First-principles data

With PBE, we obtain for Ta3SbO10 (Pm) (+2.25% uniaxial strain along [010], other dimensions held) a mean nearest-neighbor separation of 1.958 Å, a minimum first-shell distance around Sb of 1.949 Å and a distance from Sb to its farthest first-shell neighbor of 2.161 Å.
Calculations on ReMo3S6Se2 (P-6m2) (+1.5% strain along [1-100], no Poisson relaxation) with PBE+D3(BJ) yield a mean nearest-neighbor separation of 2.421 Å, a minimum first-shell distance around Re of 2.387 Å and a distance from Re to its farthest first-shell neighbor of 2.391 Å.
Calculations on VHfO4 (P-4m2) with PBEsol (remark: doubtful) yield a mean nearest-neighbor separation of 1.990 Å.
With r2SCAN, we obtain for SnIn6Au2 (P-3m1) ((0001) biaxial strain, ε∥ = +2.4%, ε⊥ = 0) a mean nearest-neighbor separation of 2.908 Å, a minimum first-shell distance around Sn of 3.055 Å and a distance from Sn to its farthest first-shell neighbor of 3.392 Å.
Calculations on ReMo2 (Fmmm) ((001) biaxial strain, ε∥ = +2%, ε⊥ = 0) with PBEsol yield a mean nearest-neighbor separation of 2.703 Å, a minimum first-shell distance around Mo of 2.703 Å and a distance from Mo to its farthest first-shell neighbor of 2.748 Å.
With r2SCAN, we obtain for a sheet of PdNb2Te6 (-0.75% biaxial strain in its plane) a mean nearest-neighbor separation of 2.720 Å, a z_max − z_min of the atomic positions of 4.266 Å, a minimum first-shell distance around Nb of 2.818 Å and a distance from Nb to its farthest first-shell neighbor of 2.959 Å.
Calculations on GeF2 (Pnma) (+3% uniaxial strain along [010], other dimensions held) with rev-vdW-DF2 yield a mean nearest-neighbor separation of 1.901 Å, a minimum first-shell distance around F of 1.851 Å and a distance from F to its farthest first-shell neighbor of 2.002 Å.
Calculations on T2-phase NbNaO3 ((100) biaxial strain, ε∥ = +1%, ε⊥ = 0) with PBEsol yield a mean nearest-neighbor separation of 2.096 Å, a minimum first-shell distance around Nb of 1.979 Å and a distance from Nb to its farthest first-shell neighbor of 1.996 Å.
Calculations on AlBAs2 (R3m) (+3.6% strain along [1-100], no Poisson relaxation) with PBE yield a mean nearest-neighbor separation of 2.211 Å, a minimum first-shell distance around As of 2.096 Å and a distance from As to its farthest first-shell neighbor of 2.500 Å.
Calculations on Y2SSe2 (P-6m2) (in the unit cell of La2SSe2) with PBE yield a mean nearest-neighbor separation of 2.925 Å and an average Y-site bond length (first coordination sphere) of 2.990 Å.
With PBE, we obtain for NbTa2Si6 (C222) ([100], [001] shear strain component = +4.5%) a mean nearest-neighbor separation of 2.574 Å, a minimum first-shell distance around Nb of 2.589 Å and a distance from Nb to its farthest first-shell neighbor of 2.848 Å.
With r2SCAN, we obtain for HfGeSi (Fdd2) (in the unit cell of TiGeSi) a mean nearest-neighbor separation of 2.565 Å and a ⟨dNN⟩ (Hf site, 10-fold coordination) of 2.734 Å.
Calculations on CrTi2N3 (Immm) ([100], [010] shear strain component = +4.5%) with PBE yield a mean nearest-neighbor separation of 2.080 Å, a minimum first-shell distance around N of 2.070 Å and a distance from N to its farthest first-shell neighbor of 2.154 Å.
With PBEsol, we obtain for a sheet of Bi2MnS4 a mean nearest-neighbor separation of 2.650 Å, a z_max − z_min of the atomic positions of 9.518 Å, a lattice parameter a of 3.881 Å and a ⟨dNN⟩ (S site, 3-fold coordination) of 2.643 Å.
With r²SCAN+rVV10, we obtain for AlGaNAs (R3m) (in the unit cell of GaAlNSb) a mean nearest-neighbor separation of 2.045 Å and an average As-site bond length (first coordination sphere) of 2.476 Å.
Calculations on AuRbSe (Cmcm) ([001], [010] shear strain component = +3%) with PBE yield a mean nearest-neighbor separation of 2.803 Å, a minimum first-shell distance around Rb of 3.510 Å and a distance from Rb to its farthest first-shell neighbor of 4.338 Å.
Calculations on a sheet of ReMoS4 with PBE yield a mean nearest-neighbor separation of 2.395 Å, a z_max − z_min of the atomic positions of 3.270 Å, a lattice parameter a of 3.141 Å, a lattice constant b of 5.563 Å and a ⟨dNN⟩ (Mo site, 6-fold coordination) of 2.427 Å.
With PBE, we obtain for Sn5Ge5Si2 (Cm) ([100], [010] shear strain component = +5.4%) a mean nearest-neighbor separation of 2.546 Å, a minimum first-shell distance around Ge of 2.454 Å and a distance from Ge to its farthest first-shell neighbor of 2.740 Å.
Calculations on Ti2SrBaO6 (Amm2) (-4.5% strain along [001], no Poisson relaxation) with PBEsol yield a mean nearest-neighbor separation of 2.087 Å, a minimum first-shell distance around O of 1.925 Å and a distance from O to its farthest first-shell neighbor of 2.003 Å.
With PBEsol, we obtain for Ta2WMo2 (Fmmm) (+3% biaxial strain in the (001) plane, other dimensions held) a mean nearest-neighbor separation of 2.739 Å, a minimum first-shell distance around W of 2.709 Å and a distance from W to its farthest first-shell neighbor of 2.864 Å.
Calculations on ZrOSe (I-4m2) (in the unit cell of ZrOS) with PBEsol yield a mean nearest-neighbor separation of 2.257 Å and a ⟨dNN⟩ (Se site, 3-fold coordination) of 2.457 Å.
With PBE, we obtain for K2SiO3 (C2/c) (in the unit cell of K2CO3) a mean nearest-neighbor separation of 1.917 Å and a ⟨dNN⟩ (Si site, 3-fold coordination) of 1.564 Å.
With PBE, we obtain for Ti2PdPtGe4 (Pm) (in the unit cell of PtPdNi2Ge4) a mean nearest-neighbor separation of 2.537 Å and a ⟨dNN⟩ (Ti site, 10-fold coordination) of 2.697 Å.
With PBEsol, we obtain for Cs4H4Se3SO16 (P1) ([100], [010] shear strain component = +2.25%) a mean nearest-neighbor separation of 1.620 Å, a minimum first-shell distance around S of 1.450 Å and a distance from S to its farthest first-shell neighbor of 1.578 Å.
Calculations on AlBiO3 (P63/mmc) (in the unit cell of YAlO3) with r2SCAN yield a mean nearest-neighbor separation of 1.899 Å and a ⟨dNN⟩ (Bi site, 6-fold coordination) of 2.279 Å.
With PBE, we obtain for high-temperature clinoenstatite (MgSiO3) (C2/c) (+1% uniaxial strain along [100], other dimensions held) a mean nearest-neighbor separation of 1.713 Å, a minimum first-shell distance around O of 1.610 Å and a distance from O to its farthest first-shell neighbor of 1.683 Å.
Calculations on Ti2BaCaO6 (P4mm) (in the unit cell of CaPbTi2O6) with PBEsol yield a mean nearest-neighbor separation of 2.029 Å and a ⟨dNN⟩ (Ba site, 8-fold coordination) of 2.744 Å.
With PBEsol, we obtain for Sn2Pd2Cu3Ag (R3m) (in the unit cell of AgCu3Ni2Sn2) a mean nearest-neighbor separation of 2.551 Å and a ⟨dNN⟩ (Pd site, 14-fold coordination) of 2.826 Å.
Calculations on YInSc5N7 (Cm) (+2% biaxial strain in the (001) plane, other dimensions held) with PBEsol yield a mean nearest-neighbor separation of 2.244 Å, a minimum first-shell distance around Y of 2.360 Å and a distance from Y to its farthest first-shell neighbor of 2.375 Å.
Calculations on ordered In0.5Ga0.5N (R3m) ((0001) biaxial strain, ε∥ = -3.6%, ε⊥ = 0) with PBE yield a mean nearest-neighbor separation of 1.974 Å, a minimum first-shell distance around Ga of 1.909 Å and a distance from Ga to its farthest first-shell neighbor of 1.989 Å.
Calculations on La2V2O9 (C2/m) (on the lattice of La2Ta2O9) with PBEsol yield a mean nearest-neighbor separation of 1.931 Å and a ⟨dNN⟩ (V site, 6-fold coordination) of 1.969 Å.
With r2SCAN, we obtain for AgBaAs (P63/mmc) ((10-10) biaxial strain, ε∥ = +3%, ε⊥ = 0) a mean nearest-neighbor separation of 2.963 Å, a minimum first-shell distance around Ba of 3.527 Å and a distance from Ba to its farthest first-shell neighbor of 3.587 Å.